r²SCAN+U shifted to the HSE06 gap run on Ba2CeCo2O6 (C2/m) finished: refractive index at 589 nm at 26° to the c axis = 2.14, refractive index along the b axis at 589 nm = 2.15, principal refractive index at 589 nm (56° from a) = 2.24
r²SCAN+rVV10 shifted to the HSE06 gap run on K3La3HfS8 (R-3m) finished: ordinary refractive index at 589 nm = 2.37, refractive index for 589 nm light polarised parallel to the c-axis = 2.16
r²SCAN shifted to the HSE06 gap run on Ca7SnN6 (Ibam) finished: refractive index n_a at 589 nm = 2.61, refractive index along the b axis at 589 nm = 2.54, refractive index for 589 nm light polarised parallel to the c-axis = 2.48
r²SCAN+rVV10 shifted to the HSE06 gap run on CsAgHfSe3 (P21/m) finished: principal refractive index at 589 nm (19° from a) = 2.63, refractive index at 589 nm at 42° to the c axis = 2.98, refractive index along the b axis at 589 nm = 3.06
r²SCAN shifted to the HSE06 gap run on Cs2MgHF3 (Immm) finished: refractive index n_a at 589 nm = 1.61, refractive index along the b axis at 589 nm = 1.60, refractive index for 589 nm light polarised parallel to the c-axis = 1.61
r²SCAN+rVV10 shifted to the HSE06 gap run on Cs2ZrBr4Cl2 (C2/m) finished: principal refractive index at 589 nm (40° from a) = 1.90, refractive index at 589 nm at 38° to the c axis = 1.96, refractive index along the b axis at 589 nm = 1.97
r²SCAN+rVV10 shifted to the HSE06 gap run on C18H32N8O6PtS4 (P-1) finished: RI at 589 nm (vibration direction 43° from b) = 1.44, principal refractive index at 589 nm (32° from a) = 1.79, refractive index at 589 nm at 37° to the c axis = 2.99
r²SCAN shifted to the HSE06 gap run on SrSn(PO4)2 (C2/c) finished: refractive index at 589 nm at 11° to the c axis = 1.64, refractive index along the b axis at 589 nm = 1.65, principal refractive index at 589 nm (37° from a) = 1.68
r²SCAN shifted to the HSE06 gap run on Bi2Ti4O11 (C2/c) finished: principal refractive index at 589 nm (21° from a) = 2.36, refractive index along the b axis at 589 nm = 2.44, refractive index at 589 nm at 24° to the c axis = 2.47
r²SCAN+rVV10 shifted to the HSE06 gap run on C6H2N6O2 (P21/c) finished: refractive index at 589 nm at 32° to the c axis = 1.74, refractive index along the b axis at 589 nm = 1.93, principal refractive index at 589 nm (42° from a) = 2.12
r²SCAN shifted to the HSE06 gap run on Rb3NaCu2F9 (P-3m1) finished: ordinary refractive index at 589 nm = 1.50, refractive index for 589 nm light polarised parallel to the c-axis = 1.56
r²SCAN+rVV10 shifted to the HSE06 gap run on Ca3MgBr2Cl6 (C2/m) finished: refractive index at 589 nm at 30° to the c axis = 1.72, refractive index along the b axis at 589 nm = 1.74, principal refractive index at 589 nm (27° from a) = 1.75